At the r²SCAN level, a β-AlAgO2(010) slab (O termination above AgAl) shows an occupied surface-state energy relative to the VBM of 0.10 eV and a directionally averaged tensile surface stress of -0.8 N/m.
At the r²SCAN+U level, the (211) surface of RbMnCl3 [Pm-3m] (ending in half a plane of Cl over RbMnCl) shows an occupied surface-state energy relative to the VBM of 0.43 eV and a directionally averaged tensile surface stress of 0.1 N/m.
According to r²SCAN+rVV10, the (010) surface of Ba2ScInS5 [Cmc21] (ending in S over InS) has an occupied surface-state energy relative to the VBM of 0.70 eV and a directionally averaged tensile surface stress of 0.6 N/m.
According to r²SCAN+rVV10, a C8H10K2N2Zn(100) slab [No. 15] (a half-occupied layer of K termination above H) has an occupied surface-state energy relative to the VBM of 0.32 eV and a directionally averaged tensile surface stress of -0.1 N/m.